{"compound": "Ti5RhPt2", "space_group": "P-4m2, #115", "method": "r2SCAN", "energy of formation [eV/atom]": -0.82}